Computed values

DFT (r2SCAN) predicts that TmPdZn (P-62m) has a bulk modulus of 103 GPa.
DFT (r2SCAN) predicts that tricopper silicide (Cu3Si) (Cmmm) has a field gradient Vzz (Si) of 1.95 ×10²¹ V/m² and a field gradient's asymmetry (Si) of 0.61.
r2SCAN+rVV10 gives Ba2NiUS5 (Cmc21) a states at the Fermi level per eV per atom of its element (Ba 5d) of 0.036, a states at the Fermi level per eV per atom of its element (Ni 3d) of 1.02, a states at the Fermi level per eV per atom of its element (U 6d) of 0.084, a states at the Fermi level per eV per atom of its element (U 5f) of 0.73 and a states at the Fermi level per eV per atom of its element (S 3p) of 0.068.
r2SCAN+rVV10 predicts that K2Ce2NpS6 (C2/m) has a sizes of spin moments (with spin-orbit coupling, Ce) of 0.93 μB, a sizes of spin moments (with spin-orbit coupling, Np) of 2.85 μB and a net spin moment (with spin-orbit coupling) of 4.85 μB per formula unit.